[hybrid DFT (HSE06)] rhombohedral Pb2ZrTiO6 (lead zirconium titanium oxide) (R3m, rhombohedral), substitutional Ge impurity at the Pb site, Wyckoff 3a site, 9-fold coordinated by O, mean neighbour distance 2.77 Å (remark: this charge state isn't settled): shortest Ge–O separation, defect charge +2 = 1.79 Å, off-center distance of the Ge dopant, charge state +2 = 1.55 Å, shortest Ge–O separation, defect charge 0 = 1.93 Å, off-center distance of the Ge dopant, charge state 0 = 0.53 Å
[DFT (r2SCAN)] tetragonal BaTiO3 (P4mm), Ge on Ba's site (remark: the perfect host is probably unstable at 0 K): shortest Ge–O separation, defect charge +2 = 1.83 Å, off-center distance of the Ge dopant, charge state +2 = 1.35 Å, shortest Ge–O separation, defect charge +1 = 1.92 Å, off-center distance of the Ge dopant, charge state +1 = 1.09 Å, shortest Ge–O separation, defect charge 0 = 1.97 Å, off-center distance of the Ge dopant, charge state 0 = 0.82 Å
[hybrid DFT (HSE06)] paratellurite (TeO2), substitutional Ge impurity at the Te site: shortest Ge–O separation, defect charge 0 = 1.72 Å, off-center distance of the Ge dopant, charge state 0 = 0.51 Å, shortest Ge–O separation, defect charge -2 = 1.91 Å, off-center distance of the Ge dopant, charge state -2 = 0.02 Å
[hybrid DFT (HSE06)] monoclinic WO3 (tungsten oxide) (P21/c, monoclinic), substitutional Ge impurity at the W site: shortest Ge–O separation, defect charge +3 = 1.71 Å, off-center distance of the Ge dopant, charge state +3 = 0.88 Å, shortest Ge–O separation, defect charge +2 = 1.73 Å, off-center distance of the Ge dopant, charge state +2 = 0.76 Å, shortest Ge–O separation, defect charge -2 = 1.80 Å, off-center distance of the Ge dopant, charge state -2 = 0.06 Å